Calculated properties

We ran PBEsol on Ni2AgS4 [P2/m] (-0.8% biaxial strain in the (001) plane) and found that its mean atomic volume is 16.4 Å^3/atom.
When ordered P2Se2.75S0.25 [P1] is calculated with MACE-MPA-0+D3(BJ) (machine-learned potential), the mean atomic volume is 24.9 Å^3/atom.
When GeTe2 [I-42d] is calculated with PBEsol, the mean atomic volume is 31.6 Å^3/atom.
We ran PBEsol on Y2CoCu [P4/mmm] (remark: not the ground state) and found that its mean atomic volume is 19.0 Å^3/atom.